We ran HSE06 on a near-interfacial O_i defect in the SiO2-on-4H-SiC(1-100) structure (0.1 Å inward from interface 2 in amorphous SiO2, bonded to 1 C + 2 Si at q = +2 and to 2 Si at q = -2) (remark: one site in one model; its rebonding leaves an atom further out short of a bond; its depth differs with its charge) and found that its net spin moment of the cell at charge -2 is 0.00 μB, its d(O–Si), shortest bond of the O atom, q = -2 is 1.626 angstrom and its net atomic charge on the O atom from IAO population analysis, charge state -2 is -0.92 e.
When N_O with added H near the a-Al2O3/a-InGaZnO4 interface (at a depth of 6.6 Å in amorphous InGaZnO4 from interface 2) is calculated with HSE06 (remark: one site in one model; the passivant doesn't stay bonded at the defect), the net spin moment of the cell at charge +5 is 1 μB and the largest atomic Hirshfeld spin population, on N, charge state +5 is 0.52 μB.
When one Cl atom on free-standing graphene with a divacancy whose 4 rim atoms are replaced by N and O in turn (at the transition state for passing through) is calculated with HSE06-D3(BJ) on r2SCAN+rVV10 geometries (remark: bonds of the sheet break open), the net magnetic moment is 1 μB.
We ran HSE06 on an O vacancy near the interface of Al2O3 on As-terminated GaAs(001) (2.2 Å into the amorphous Al2O3 from interface 1, the upper As-terminated (001) face of GaAs against Al2O3, at a site bonded to 4 Al) (remark: one site in one model) and found that its net spin moment of the cell at charge +2 is 0.00 μB and its shortest Al-Al distance across the vacancy in charge state +2 is 2.95 angstrom.
We ran HSE06 on Ga on Si's site near the interface of SiO2 on the polar faces of GaN (5.7 Å into the amorphous SiO2 from interface 2, the N face, (000-1), of GaN against SiO2, at a site bonded to 4 O) (remark: one site in one model) and found that its net spin moment of the cell at charge 0 is 1 μB, its d(Ga–O), shortest bond of the Ga atom, q = 0 is 1.768 angstrom, its net atomic charge on the Ga atom from IAO population analysis, charge state 0 is 1.26 e and its largest atomic Hirshfeld spin population, on O, charge state 0 is 0.77 μB.
We ran HSE06 on In replacing P near the interface between pseudomorphic In0.5Ga0.5As and the InP(001) substrate (8.1 Å inside the InP layer from interface no. 1, 4-fold In coordination) (remark: one site in one model) and found that its net spin moment of the cell at charge +1 is 3 μB, its nearest-neighbour distance of the In atom (In–In), q = +1 is 2.846 angstrom, its net atomic charge on the In atom from IAO population analysis, charge state +1 is -0.04 e and its largest atomic Hirshfeld spin population, on In, charge state +1 is 0.85 μB.
We ran HSE06 on Si on Hf's site near the interface of monoclinic HfO2(001) on amorphous SiO2 (5.8 Å into monoclinic HfO2 from interface 1, site bonded to 7 O) (remark: one site in one model) and found that its net spin moment of the cell at charge 0 is 0.00 μB, its d(Si–O), shortest bond of the Si atom, q = 0 is 1.633 angstrom and its net atomic charge on the Si atom from IAO population analysis, charge state 0 is 1.72 e.
We ran HSE06 on a V_N–2F complex near the Al2O3/Al0.25Ga0.75N(0001) interface (depth 1.5 Å in the Al0.25Ga0.75N, Ga-polar (0001) face against Al2O3, interface 1) (remark: one site in one model) and found that its net spin moment of the cell at charge 0 is 1 μB and its largest atomic Hirshfeld spin population, on Ga, charge state 0 is 0.41 μB.
We ran HSE06 on an O vacancy near the interface of orthorhombic Hf0.5Zr0.5O2(100) on amorphous Al2O3 (0.8 Å into the orthorhombic Hf0.5Zr0.5O2 from interface 1, at a site bonded to 1 Al + 1 Hf + 1 Zr) (remark: one site in one model) and found that its net spin moment of the cell at charge +1 is 1 μB, its shortest distance between neighbouring atoms across the vacancy, Al-Hf, charge state +1 is 3.12 angstrom and its largest atomic Hirshfeld spin population, on Zr, charge state +1 is 0.29 μB.
When interstitial H in the near-interface region of the Si3N4/GaN(1-100) system (5.8 Å into the GaN from interface 2, bonded to 1 Ga + 1 N at charge +1, bonded to 3 Ga at charge -1) is calculated with HSE06 (remark: one site in one model; the H stays a proton, with its electrons on the stack's own atoms), the net spin moment of the cell at charge 0 is 1 μB, the d(H–N), shortest bond of the H atom, q = 0 is 1.049 angstrom, the net atomic charge on the H atom from IAO population analysis, charge state 0 is 0.20 e and the largest atomic Hirshfeld spin population, on Ga, charge state 0 is 0.30 μB.
When lanthanum substituting for hafnium near the interface of amorphous HfO2 on amorphous InGaZn4O7 (a-HfO2 side, 0.8 Å from interface 1, site with 5 O nearest neighbors) is calculated with HSE06 (remark: one site in one model), the net spin moment of the cell at charge -1 is 0.00 μB, the d(La–O), shortest bond of the La atom, q = -1 is 2.172 angstrom and the net atomic charge on the La atom from IAO population analysis, charge state -1 is 0.94 e.
When Si on Ga's site with added H near the interface of Al2SiO5 on GaN(0001) (depth 3.5 Å in the GaN, Ga-polar (0001) face against Al2SiO5, interface 1) is calculated with HSE06 (remark: one site in one model; the passivant doesn't stay bonded at the defect), the net spin moment of the cell at charge +2 is 0.00 μB.
When the nitrogen vacancy with an added hydrogen atom near the interface of Al2O3 deposited on GaN(0001) (depth 1.5 Å in the GaN, Ga-polar (0001) face against Al2O3, interface 1) is calculated with HSE06 (remark: one site in one model; the passivant doesn't stay bonded at the defect; its depth differs with its charge), the net spin moment of the cell at charge +4 is 0.00 μB, the d(H–O), shortest bond of the H atom, q = +4 is 0.982 angstrom and the net atomic charge on the H atom from IAO population analysis, charge state +4 is 0.38 e.
When a vacancy on the Ga site near the interface of HfO2 and GaN (0001) (depth 4.2 Å in GaN, interface 2 = N-polar (000-1) GaN meeting HfO2, 4 N nearest neighbours) is calculated with HSE06 (remark: one site in one model; the defect moves or rebonds away from this site), the net spin moment of the cell at charge +4 is 1 μB, the shortest N-N distance across the vacancy in charge state +4 is 1.11 angstrom and the largest atomic Hirshfeld spin population, on N, charge state +4 is 0.74 μB.
When a regular Si-Si bond near the interface of SiO2 on relaxed Si0.75Ge0.25(001) (distance into Si0.75Ge0.25 from interface 2: 0.7 Å, first coordination shell of 1 O and 3 Si) is calculated with HSE06 (remark: one site in one model), the net spin moment of the cell at charge 0 is 0.00 μB and the shortest distance across the site, Si-Si (charge state 0) is 2.44 Å.
We ran HSE06 on the O interstitial near the interfaces of a HfO2/SiO2/Si(110) gate stack (d = 0.7 Å into a-SiO2 from interface #1, Si(110) (upper face)/SiO2, CN = 2 (to Si) for q = 0, CN = 2 (to Si) for q = -2) (remark: one site in one model; its rebonding leaves an atom further out short of a bond; its depth differs with its charge) and found that its net spin moment of the cell at charge -2 is 0.00 μB, its d(O–Si), shortest bond of the O atom, q = -2 is 1.703 angstrom and its net atomic charge on the O atom from IAO population analysis, charge state -2 is -0.97 e.